DFT results

| Formula | Space group | Case | Functional | Result |
|---|---|---|---|---|
| InSc₂LuN₄ | P2/m, no. 10 | - | DFT (PBEsol) | theoretical band gap 0.60 eV |
| Ga7P2N2Sb3 | R3m | - | r2SCAN meta-GGA | mass density 5.311 g/cm^3; average nearest-neighbor distance 2.278 Å; lattice parameter along the a axis 3.896 Å; cell parameter along the c axis 67.32 Å; average nearest-neighbor distance at the 4-coordinate N site 2.205 Å |
| Cu₂SiSe₃ | Cc, no. 9 | ε_biax = +1.5% in the (010) plane | B3LYP | theoretical band gap 1.62 eV |
| CuPt₆Co₄Fe | Pmm2, no. 25 | - | HSEsol | DOS within ~0.4 eV of EF 0.358 states/eV per atom; spin polarization near the Fermi level -34.60 %; largest single-site spin moment (m_max) 3.578 μB |